Calculated properties

HSE06 predicts that interstitial B in alpha-quartz SiO2 (space group P3221) (net spin 1 μB at charge +2 and 0 μB at charge +1, in a metastable form at charge +2) (remark: one charge is never the lowest (negative U); such barriers missed their lab check, and real ones can be far lower) has a Marcus barrier for electron capture in charge state +2 of 2.45 eV, a classical activation energy for hole capture at charge +1, from the CC diagram of 0.07 eV and an activation barrier for capture of a hole at charge +1, Marcus model of 0.10 eV.

r2SCAN+rVV10 predicts that the reaction H(g) + CH3* → CH4(g) (abstraction by a radical) at a surface Si atom on 2×1-reconstructed 3C-SiC(001) surface, otherwise fully H-terminated (with an H-terminated Si neighbour, 1.52 nm² supercell) (remark: this method missed its lab check on barriers; a higher saddle may lie on the way) has an apparent barrier referenced to separated reactants of 0.66 eV and an E_b,rev referenced to the adsorbed products of 2.03 eV.

r2SCAN with a full core hole gives an O atom (of a hydroxyl; neighbours Ga at 1.84 Å (which has 4 O), Ga at 1.93 Å (5 O); H at 1.008 Å; 1.01 Å from the defect) at interstitial H (charge +1; as a hydroxyl; nearest metals Ga at 2.3 Å, Ga at 2.5 Å, Ga at 2.5 Å, Ga at 2.7 Å and Zn at 2.8 Å) in amorphous Ga-Zn oxide (Ga:Zn = 2:1) (remark: such values missed their lab check; a learned potential made the glass; includes a lasting rearrangement of the glass) an O K-edge NEXAFS onset shift referenced to the same atom without the defect of 1.60 eV and an O K-edge absorption centroid shift relative to the same atom without the defect of 1.08 eV.

HSE06 predicts that Hf on Al's site next to Y on Al's site in alpha-Al2O3 (space group R-3c) (charge 0, spin 1/2, about C3 symmetry, nucleus: O with 2 Al at 1.83 to 1.85 Å, 1 Hf at 2.14 Å and 1 Y at 2.28 Å, 2.14 Å from the atom with the most spin, mean of 3 alike) has a local p-channel spin population (PAW-sphere projection) of 0.011 electrons.

LAK ΔSCF on r2SCAN geometries gives an O atom (bonded to 4 Hf at 2.04 to 2.56 Å; 3.2 Å from the defect's centre; 4.5 Å into the amorphous HfO2 from the electrode's outer plane) at F on O's site (1.8 Å into the amorphous HfO2 from the electrode's outer plane) in a stack of Ti₃AlC(001)/amorphous HfO₂/Ti₃AlC(001) (remark: atoms' shifts narrowly missed their lab check; one small model of the interface; the stack's own moments are left out; the oxide's binding energies are probably too high) an O 1s XPS peak position in binding energy (E_F = 0, calibrated to one measured peak) of 531.16 eV.

r2SCAN gives the 12 O atoms (those within 4 Å of the defect) at interstitial H (charge -1; as H on metal; nearest metals Ga at 1.6 Å, Ga at 2.7 Å, Zn at 2.7 Å, Zn at 3.0 Å and Zn at 3.3 Å) in non-crystalline In–Ga–Zn oxide with [In]:[Ga]:[Zn] = 1:2:1 (remark: not checked against measurements; a learned potential made the glass; usually not the lowest form at this charge; without the cell's charged background, about 0.2 eV higher per unit of positive charge) a mean O 1s ΔBE (initial state, same atoms, defective minus defect-free) of -0.29 eV.

HSE06 ΔSCF predicts that an O atom (bonded to 3 Al at 1.79 to 1.97 Å; 3.6 Å from the defect's centre; 2.5 Å into the amorphous Al2O3 from the interface) at an O vacancy with added 2 H (charge +2; 0.1 Å into the amorphous Al2O3 from the interface) in a stack of amorphous Al2O3 on amorphous InGa3Zn2O8 (remark: atoms' shifts narrowly missed their lab check; one small model of the interface; includes a wider rearrangement of the stack) has an O 1s core-electron binding energy shift (ΔCEBE), zeroed at the interior average of the amorphous Al₂O₃ film without the defect of 0.48 eV.

r2SCAN molecular dynamics gives the recoil ejection of GeBr from the surface of initially bare Ge(100), with buckled dimers (p(2×2)), then modified (added Br: 6.3 per nm²) (kick along the outward normal to the group GeBr as a whole, which has 3 Ge-Ge bonds to the surface and whose Ge lies 2.18 Å below the highest atom, 1.28 nm² cell at 0 K, one trajectory after a recoil of 7.012 eV) a GeBr displacement along the outward normal at t = 190.74 fs of 3.50 Å, a GeBr displacement along the outward normal at t = 240.33 fs of 4.02 Å and a GeBr displacement along the outward normal at t = 295.15 fs of 4.53 Å.